DFT results

With a dielectric-dependent hybrid + SOC, we obtain for Ba0.5Sr0.5HfO3/LaAl0.5Y0.5O3 on Ba0.5Sr0.5HfO3(001) (remark: this method failed a lab check: barrier for electrons) a conduction band offset E_c(LaAl0.5Y0.5O3) − E_c(Ba0.5Sr0.5HfO3) of 0.980 eV.
Calculations on a film of trigonal Ta2C (01-11) on tetragonal SnO2 (101) with r²SCAN+rVV10 (remark: this method failed a lab check: work of separation) yield a W_sep of 4.07 J m-2.
With DFT-r2SCAN, we obtain for interfacial O occupying As or P lattice sites in the In0.5Ga0.5As/InP(001) heterostructure (0.72·10¹⁴ at./cm²) a segregation energy from bulk InP of -0.04 eV and a segregation energy from bulk In0.5Ga0.5As of -0.23 eV.
Calculations on single-layer MoSSe (Se side down)/Fe (110) with r²SCAN+rVV10 with HSE06 band edges (remark: this method failed a lab check: a barrier's change between two contacts, against spectra) yield a Schottky barrier Φ_n of 0.898 eV and a Schottky barrier Φ_p of 1.05 eV.